Calculated properties

formula; space group; case; theory; remark; result
a-InGaZnO (In:Ga:Zn = 3:2:1); -; "Ga atom (bonded to 6 O; 3.90 Å from the defect) at an O vacancy holding one H (charge -1; as H on metal; the missing O was bonded to 1 In, 2 Ga and 1 Zn; nearest metals Ga at 1.8 Å, In at 1.9 Å, Ga at 2.3 Å, Zn at 2.3 Å and Ga at 3.5 Å)"; DFT-r2SCAN; "such values missed their lab check; a learned potential made the glass; metals trap two of the electrons, and in HSE06 such forms are almost never as stable as charge +1"; "⁷¹Ga quadrupole coupling constant (C_Q) 16.3 MHz; quadrupolar asymmetry 0.79"
GaP; F-43m; Si on Ga's site at the Ga core of the 90° Shockley partial, Burgers vector 1/6⟨112⟩, line along ⟨110⟩, glide plane (111), core structure: glide set, with the double-period reconstruction, one defect per 15.4 Å of line; DFT-r2SCAN; "this method missed its lab check in Si; includes the potential of a charged line, which depends on the cell"; "binding energy to the dislocation (positive = attractive) at a Fermi level 0.45 eV above the VBM 0.75 eV; binding energy to the dislocation (positive = attractive) at a Fermi level 1.27 eV above the VBM 0.75 eV"
V_O near the HfO₂/Ge(001) interface; -; 2.3 Å into the amorphous HfO2 from interface 2, the lower (001) face of Ge against HfO2, at a site bonded to 3 Hf, Fermi level at the VBM of Ge, against O2 molecules; DFT-HSE06; "one site in one model; a lower structure may be missing; not checked against measurements"; formation energy for a defect charge of +2 1.42 eV
HCHO/Ni₂Al₃(10-11) (Al-terminated); -; -; detailed balance with unit sticking on r2SCAN+rVV10//rev-vdW-DF2; the same calculation in rev-vdW-DF2 missed its lab check on binding energies; "desorption rate constant at 200 °C, log10(k/s⁻¹) -11.4; desorption rate constant at 300 °C, log10(k/s⁻¹) -6.4; desorption rate constant at 400 °C, log10(k/s⁻¹) -2.9"
a-In-Zn-O (cation ratio In:Zn = 2:1); -; "O atom (bonded to 3 In; 3.84 Å from the defect) at interstitial H (charge -1; as H on metal; nearest metals Zn at 1.7 Å, In at 1.9 Å, In at 2.7 Å, In at 3.1 Å and In at 3.2 Å)"; DFT-r2SCAN; "not checked against measurements; a learned potential made the glass; usually not the lowest form at this charge; without the cell's charged background, about 0.2 eV higher per unit of positive charge; with the core hole its sign may differ"; "ΔE_B(O 1s, initial state) with respect to the pristine-film O average -0.08 eV; defect-induced initial-state shift in the O 1s binding energy of the same atom 0.19 eV"
diffusion of the pair of substitutional Mg and a vacancy on Ru sites in bulk CsCl-type RuAl; -; -; DFT-r2SCAN; not checked against measurements; E_m 2.34 eV
rhombohedral LaAlO₃; -; nitrogen at the oxygen position paired with strontium at the lanthanum position, q = +2; DFT-r2SCAN; -; "q_Bader(O) for one atom 2.7 Å from the defect center -1.58 e; q_Bader(La) for one atom 2.9 Å from the defect center 2.13 e; avg. Bader charge (3 O sites, 3.3 Å from defect center) -1.57 e; q_Bader(O) for one atom 3.5 Å from the defect center -1.56 e; q_Bader(O) for one atom 3.6 Å from the defect center -1.57 e; q_Bader(O) for one atom 3.7 Å from the defect center -1.57 e"
NbC; Fm-3m; dissolved Sn, Δμ_i ≤ 0 and vacancy E_f ≥ 0 as the only bounds on the rich limits, no limits from other compounds; DFT-r2SCAN; "this method missed its lab check; this route is in doubt"; "Q (V_Nb mechanism, equilibrium, Nb-rich, from the most stable site) 7.77 eV; equilibrium activation energy for diffusion by the C vacancy mechanism, relative to its most stable site (Nb-rich limit) 6.04 eV; equilibrium activation energy for diffusion by the Nb vacancy mechanism, relative to its most stable site (C-rich limit) 7.71 eV; Q (V_C mechanism, equilibrium, C-rich, from the most stable site) 6.23 eV"
gas-phase oxidative addition WCp2 + PH3 → WH(PH2)Cp2; -; -; ωB97X-D3(BJ); -; "atomic charge of W in the first reactant from Hirshfeld population analysis 0.20 e; second reactant's reacting P–H bond length 1.42 angstrom; Mayer bond order of the second reactant's reacting phosphorus–hydrogen bond 0.98; Hirshfeld charge at the P center of the second reactant 0.02 e"
rutile SnO2; P42/mnm; Mo on Sn's site, charge +1, spin 1/2, about D2h symmetry, nucleus: Mo with 6 O at 1.94 to 1.99 Å, part of the defect and with the most spin; DD-PBE0 on HSE06 geometries; "transition-metal guests' couplings missed their lab check; the orbital term is left out, and may be large"; "a_iso for molybdenum-95 67.5 MHz; molybdenum-95 axial hyperfine coupling b (A∥ = a + 2b) 34.3 MHz"
Ta₂AlC; P6₃/mmc; vacancy-mediated scandium diffusion, initial configuration Sc on Al site plus V(Al), ground-state pair has Sc shifted to the Ta site; optB86b-vdW on r2SCAN geometries; the same calculation in r2SCAN missed its lab check; activation energy of diffusion at a fixed vacancy concentration 1.01 eV
ferroelectric orthorhombic HfO₂; -; nitrogen at the oxygen position paired with scandium at the hafnium position, charge +2, at a 3-fold site of O, C1 symmetry, local vibrational mode: the only one; DFT-r2SCAN; its lab check passed, but had no case like this; "ν_harm 932 cm^-1; localised-mode wavenumber in the harmonic approximation for ¹⁵N rather than ¹⁴N on the defect's N site 912 cm^-1"
amorphous Al2O3 on amorphous In3GaZn2O8; -; "O vacancy with added S (charge 0; 0.4 Å into the amorphous Al2O3 from the interface; nearest its centre are S at 0.0 Å, Al at 2.3 Å and Al at 2.4 Å) in a stack"; PBEsol on HSE06 geometries; "atoms' shifts narrowly missed their lab check; one small model of the interface; includes a wider rearrangement of the stack"; "defect-induced chemical shift of the indium 3d binding energy (initial state, one atom, lower-valued of 2 environments at 3.2 Å from the defect centre) 0.17 eV; initial-state In 3d core-level shift (CLS) in binding energy due to the defect for a single atom at 3.2 Å from its centre (higher in value of 2 inequivalent sites there) 0.33 eV"
V_N near the Si₃N₄/Si(111) interface; -; a-Si₃N₄, 2.4 Å from interface 1, 3-Si-bonded site, E_F at Si VBM, chemical potential from the N₂ molecule; DFT-HSE06; "one site in one model; not checked against measurements"; "formation energy for a defect charge of +1 1.59 eV; formation energy for a defect charge of 0 4.23 eV"
product complex for the gas-phase ligand-exchange reaction VCl₄ + BH₃ → VHCl₃ + BH₂Cl; -; multiplicity = 2; PW6B95-D3(BJ)//ωB97X-D3(BJ); not checked against measurements; H(298 K) − ΣH(free reactants, 298 K) -73.4 kJ/mol
otherwise clean GaN(11-20); -; "reaction N2H4(g) + C2H5* → N2H3* + C2H6(g) (exchange with a surface group; the molecule's H atom bonds to the surface group's C atom, and the rest of the molecule stays on the surface) at a surface Ga atom, a neighbouring N bears H, 1.14 nm² cell"; HSE06-D3(BJ)//r2SCAN+rVV10; not checked against measurements; "energy barrier measured from the adsorbed state 1.74 eV; relative energy of the transition state (zero = separated reactants) -0.32 eV; reverse reaction barrier relative to the adsorbed product state 0.54 eV"
tetragonal SrTiO₃; I4/mcm; ruthenium at the titanium position, charge +2, spin 1, about C1 symmetry, nucleus: O with 1 Ru at 1.88 Å, 1 Ti at 2.12 Å and 2 Sr at 2.70 to 2.73 Å, 1.88 Å from the atom with the most spin; DFT-HSE06; some of the distortion may be the host's own; "smallest-magnitude principal value of the ¹⁷O hyperfine tensor 4.68 MHz; intermediate-magnitude principal value of the ¹⁷O hyperfine tensor 6.82 MHz; ¹⁷O principal hyperfine coupling constant (largest in magnitude) -22.1 MHz; core spin-polarisation contribution to A_iso(¹⁷O) 5.93 MHz"
O-covered Au(111) at a coverage of 1.1 O atoms/nm², starting from the clean surface; -; 0.87 nm^2 surface supercell; r2SCAN+rVV10; -; "initial-state mean Bader charge of the surface gold atoms that go on to bond 1 added O -0.03 e; mean QTAIM (Bader) atomic charge of surface Au in the modified surface, 1 added O attached 0.19 e; avg. Au-Au back bond length, surface before modification, intact bonds, surface Au with 1 added O 2.907 angstrom; mean interatomic distance along intact Au–Au back bonds in the modified surface, for surface Au binding 1 added O 2.979 angstrom"
diamond (C); -; nitrogen on a lattice site paired with silicon on a lattice site, charge 0, spin 1/2, about Cs symmetry, nucleus: Si with 1 N at 1.65 Å and 3 C at 1.73 to 1.74 Å, part of the defect, 2.7 Å from the atom with the most spin; DFT-HSE06; -; "integrated spin magnetization in the atom's Voronoi volume 0.003 electrons; PAW-sphere p spin population of the atom -0.002 electrons; d-orbital spin population in the atom's PAW sphere 0.002 electrons"
ZnF₂(110) facet; -; ligand transfer F* + GaCl3 → Cl* + GaFCl2, which hands Cl to a top Zn atom (originally bonded to 5 F), 1.65 nm^2 surface supercell; rev-vdW-DF2//r2SCAN+rVV10; "r2SCAN+rVV10 missed its lab check on barriers; no saddle was found"; energy barrier from the adsorbed state 1.68 eV
w-AlN; -; boron at the aluminum position paired with magnesium at the aluminum position, charge +1, Cs symmetry, local vibrational mode: the 2nd highest of 2; RPBE at r2SCAN's lattice; may lie within the host's longitudinal optical band; ν_harm 943 cm^-1
arsenic vacancy near the HfO₂/GaAs(110) interface; -; interface 1 (HfO₂ on the upper (110) face of GaAs), 3.1 Å into GaAs, bonded to 4 Ga; DFT-HSE06; "one site in one model; the defect moves or rebonds away from this site; this method missed its lab check"; isotropic part of the 69Ga hyperfine tensor at the atom with the largest spin, charge state 0 2264.4 MHz
(CH₃)₂NNH₂ on F-precovered Ru(0001) (11.8 F/nm²); -; cell cross-section 1.02 nm^2; r2SCAN+rVV10//rev-vdW-DF2; the same calculation in rev-vdW-DF2 missed its lab check on clean surfaces; "adsorption energy (negative values indicate binding) -2.29 eV; E_ads − E_ads(clean surface), positive if weaker -0.23 eV"
otherwise hydrogen-terminated Si(110) surface; -; band of the antisymmetric C-H stretch of CH3 bonded to Ga (4 modes per cell) at the reacting site after the step Ga(CH3)3(g) → Ga(CH3)2* + CH3* (at two bonded surface atoms (bare Si and bare Si)), supercell cross-section 1.3 nm²; r2SCAN+rVV10; the product may have lower forms; "harmonic wavenumber of the lowest mode in the band 3079 cm^-1; highest harmonic normal-mode frequency within the band 3129 cm^-1; harmonic wavenumber for polarization perpendicular to the surface 3109 cm^-1; harmonic wavenumber for an electric field parallel to the surface 3096 cm^-1"